Computed values

## LaAuO$_2$ [R$\bar{3}$m]
revPBE+D3(BJ)+U results
theoretical direct band gap: 2.796 eV